With DFT-PBEsol, we obtain for Ti substituting for Mn in MnCo2Al (space group Fm-3m) (1 in 8) a unit cell dimension a of 5.643 angstrom, a ⟨d⟩ from the doped site to its 8 NNs of 2.456 angstrom and a volumetric strain based on volume per atom of 0.985 %.